First-principles data

compound, symmetry, system, functional, remark, result
clean W(110) surface, -, "Mo(CO)6 adsorbed on a full inhibitor layer of methanesulfonic acid (bound by MeSO3H → CH3SO3* + ½ H2; 6.1 per nm²), 1.48 nm² cell, gas at 10 Pa", transition-state theory on rev-vdW-DF2//r2SCAN+rVV10, not checked against measurements; with estimated vibrations, "log10 of the equilibrium fractional coverage by the intact molecule, ignoring reactions (250 °C) -10.6"
N on O's site in amorphous Ga-Zn oxide (Ga:Zn = 2:1), -, "at an O site originally bonded to Ga at 1.84 Å, Ga at 1.88 Å, Zn at 1.96 Å", HSE06 (relaxed in HSE06), "a learned potential made the glass; not checked against measurements, and a related check on crystals missed; the RPA puts such levels lower in energy; one site in one model", transition level below conduction band (+1/-1) 1.67 eV
fluorinated (111)-oriented slab of bixbyite In2O3 with 3.4 × 10¹⁴ fluorine atoms per cm², -, "ligand transfer F* + SiCl4 → Cl* + SiFCl3, which hands Cl to a top In atom (originally bonded to 3 O and 3 F), 1.78 nm² cell", HSE06-D3(BJ)//r2SCAN+rVV10, not checked against measurements, "adsorption energy before reaction (negative if bound) -0.59 eV; reaction energy (from the separated reactants to the separated products) -1.01 eV; reaction energy (from the separated reactants to the adsorbed products, before desorption) -1.61 eV; desorption energy of the gaseous product 0.60 eV"
pseudomorphic Pd overlayer on Ir(111), -, -, rev-vdW-DF2, the same calculation in r2SCAN+rVV10 missed its lab check on wetting, "energy per atom to add monolayer 1 from the unstrained bulk metal (negative if it wets) -0.33 eV; energy per atom to add monolayer 2 from the unstrained bulk metal -0.06 eV; energy per atom to add monolayer 3 from the unstrained bulk metal 0.04 eV; change in surface energy from the first monolayer, against the bulk metal -0.82 J/m²; binding energy per atom of the first monolayer against free atoms (positive if bound) 4.35 eV; energy per atom to bury the first monolayer under the substrate's top layer 0.56 eV"
isolated neutral Kr–Lu atom pair, -, "lowest electronic state found, relative to the separate atoms", scalar-relativistic PBE0, not checked against measurements, interaction energy (2.4 Å apart) 1.447 eV; interaction energy (2.6 Å apart) 0.789 eV; interaction energy (2.8 Å apart) 0.446 eV; interaction energy (3 Å apart) 0.258 eV; interaction energy (3.25 Å apart) 0.129 eV; interaction energy (3.5 Å apart) 0.060 eV
orthorhombic LuAl, Pbcm, "r2SCAN structure, axes c < a < b", r2SCAN + spin-orbit coupling, -, "product ρλ of resistivity and mean free path (constant mean free path, along a) 30.5 ×10⁻¹⁶ Ω m²; product ρλ of resistivity and mean free path (constant mean free path, along b) 30.8 ×10⁻¹⁶ Ω m²; product ρλ of resistivity and mean free path (constant mean free path, along c) 16.9 ×10⁻¹⁶ Ω m²; product ρλ of resistivity and mean free path (constant mean free path, from the conductivity's mean over directions) 24.1 ×10⁻¹⁶ Ω m²"
gaseous GeCl2(PMe3)⁺, -, "doublet, cation of: dichloro(trimethylphosphine)germanium", ωB97X-D3(BJ), -, Hirshfeld charge on the Ge atom 0.37 e; Hirshfeld charge on each Cl atom -0.06 e; Hirshfeld charge on the trimethylphosphine ligand 0.76 e; Hirshfeld spin population on the Ge atom 0.60; Hirshfeld spin population on each Cl atom 0.12; Hirshfeld spin population on the trimethylphosphine ligand 0.16
bond scission of adsorbed CH2OH that gives HCHO* and H* on nickel (111), -, -, r2SCAN+rVV10//rev-vdW-DF2, the same calculation in rev-vdW-DF2 missed its lab check, activation barrier from the adsorbed reactant 0.81 eV